Simulation summary

When CaNiO2 (R-3m) is calculated with GGA-PBE, the calculated density is 4.790 g/cm³, the mean distance to the closest neighbouring atom is 2.211 Å, the unit-cell edge length a is 3.248 Å, the unit-cell edge length c is 14.89 Å and the average nearest-neighbor distance at the 6-coordinate Ca site is 2.335 Å.